antipolar Pbca polymorph of Hf0.5Zr0.5O2 co-substituted with lanthanum (6.25% of metal sites) and titanium (3.12% of metal sites) and compensated by oxygen vacancies (1.56% of oxygen sites), fully relaxed, single Zr15Hf14La2TiO63 SQS
functional: LDA
remark: not checked against measurements
shortest pseudocubic lattice parameter: 4.992 angstrom
intermediate edge length of the pseudocubic cell: 5.053 angstrom
longest pseudocubic axis: 5.207 angstrom

tetragonal SrTiO3 (space group I4/mcm), vacancy of O next to a vacancy of Sr, charge +1, spin 1/2, on the O site with 4 Sr and 2 Ti at a mean 2.49 Å, about C1 symmetry, nucleus: O with 2 Ti at 1.86 to 1.95 Å and 3 Sr at 2.76 to 2.84 Å, 2.68 Å from the atom with the most spin
functional: HSE06
remark: this charge is never the stable one; some of the distortion may be the host's own
smallest-magnitude principal value of the ¹⁷O hyperfine tensor: 0.41 MHz
oxygen-17 hyperfine interaction tensor eigenvalue with the middle absolute value: 1.21 MHz
oxygen-17 hyperfine interaction tensor eigenvalue farthest from zero: -6.87 MHz
core-polarization contribution to the ¹⁷O isotropic hyperfine coupling constant: 1.91 MHz

chromium atom replacing molybdenum in a free-standing 2H-MoSe2 monolayer
functional: r²SCAN+rVV10
remark: not checked against measurements
formation energy in the neutral charge state with bulk bcc Cr and bcc Mo as references: 1.00 eV

supported W_4 cluster on 1L HfS2 (1T polytype), lowest-energy structure found, unreacted with the surface
functional: rev-vdW-DF2
remark: the same calculation in r2SCAN+rVV10 missed its lab check; rests on an intact structure that is metastable against reacting with the surface
energy gain per atom on clustering of isolated adatoms (positive if clustering is favourable): 0.55 eV
adatom detachment energy (one atom, final state an isolated adatom): 1.45 eV
energy per atom relative to the bulk metal: 3.07 eV
per-atom atomization energy of the supported cluster, to free atoms and the bare surface: 5.66 eV
fragmentation energy, N → 2 + 2 atoms, both fragments adsorbed: 3.54 eV